According to harmonic transition-state theory on RPBE//rev-vdW-DF2, the reaction Pt(CH3)2(CO)2* → Pt(CH3)(CO)2* + CH3* on Si-terminated PtSi(011) (axes b < a < c) precovered with 17.7 Pt per nm² (1.58 nm² cell) (remark: an adsorbed state may be short-lived; it may split as it lands; may be too fast, as any rise to the separated fragments isn't counted) has a log₁₀ of the forward rate constant k$_{f}$ (s⁻¹) at 200 °C of 7.6, a log₁₀ of the forward rate constant k$_{f}$ (s⁻¹) at 300 °C of 8.6 and a log₁₀ of the forward rate constant k$_{f}$ (s⁻¹) at 400 °C of 9.2.

At the r2SCAN on HSE06 geometries level, B on Si's site next to Zr on Si's site in α-quartz SiO2 (P3221) (charge 0, spin 1/2, about C1 symmetry, nucleus: Zr with 5 O at 1.91 to 2.84 Å, part of the defect, 2.06 Å from the atom with the most spin) shows a quadrupolar coupling constant of ⁹¹Zr of 34.1 MHz and a net unpaired spin inside the atomic Voronoi polyhedron of 0.001 electrons.

At the PBEsol on HSE06 geometries level, a Si dangling bond (backed by two O and one Si) with added OH (charge 0; 1.6 Å into the amorphous SiO2 from the interface; nearest its centre are O at 0.5 Å, H at 1.0 Å and Si at 1.3 Å) in a stack of SiO$_{2}$ on (110)-oriented Si (remark: atoms' shifts narrowly missed their lab check; one small model of the interface) shows a defect-induced initial-state O 1s CLS of a single atom at 3.2 Å from the centre of the defect of -0.09 eV, a defect-induced initial-state Si 2p CLS of a single atom at 3.3 Å from the centre of the defect of 0.07 eV, a defect-induced initial-state Si 2p CLS of a single atom at 3.4 Å from the centre of the defect of 0.01 eV, a defect-induced initial-state O 1s CLS of a single atom at 3.4 Å from the centre of the defect of 0.01 eV, a defect-induced initial-state O 1s CLS of a single atom at 3.6 Å from the centre of the defect of -0.09 eV and a defect-induced initial-state Si 2p CLS of a single atom at 3.6 Å from the centre of the defect of 0.01 eV.

According to r2SCAN-D4//ωB97X-D3(BJ), the gas-phase ion-pair formation e⁻ + InCl2(hfac) → InCl2⁺ + hfac⁻ + e⁻ (hfac: hexafluoroacetylacetonato) (remark: not checked against measurements) has a 0 K thermochemical threshold energy of 7.90 eV.

According to r2SCAN+rVV10, the etch step (*N)2(*NH)Si(OH) + HF(g) + NH3(g) → (*N)2(*NH)SiF + H2O(g) + NH3(g) (HF replacing OH, with NH3 as the proton's relay) on β-Si3N4(0001) with 6.0 OH and 6.0 NH per nm² (1.50 nm² cell) (remark: the surface is metastable, as it has a lower form) has a vibrational zero-point energy of the separated products relative to that of the separated reactants of 0.00 eV.

According to BEEF-vdW on rev-vdW-DF2 geometries, an ordered monolayer of the phosphonic acid C6H7O3P (R-PO(OH)2 → RPO3H* + ½ H2, R = phenyl) on bare TiC(100) (remark: this kind of calculation missed its lab check) has an energetically most favorable coverage on a per-molecule basis (out of 3.06, 3.57 and 4.29) of 3.57 molecules/nm².

According to rev-vdW-DF2, CHCH(CH)O(a) → CHCHO(a) + CH(a) on the iridium (100) surface (remark: this method missed its lab check) has an E$_{a}$ from the adsorbed reactant of 0.54 eV.

At the r2SCAN level, an O atom (bonded to 2 In and 2 Zn; 3.92 Å from the defect) at interstitial H (charge -1; as H on metal; nearest metals Zn at 1.7 Å, In at 1.9 Å, Zn at 2.6 Å, In at 3.2 Å and In at 3.3 Å) in amorphous indium gallium zinc oxide with an atomic ratio of In:Ga:Zn = 5:1:3 (remark: such values missed their lab check; a learned potential made the glass; usually not the lowest form at this charge; includes a lasting rearrangement of the glass) shows a nuclear quadrupole coupling constant C_Q of ¹⁷O of -2.14 MHz and a quadrupolar asymmetry parameter η$_{Q}$ of 0.78.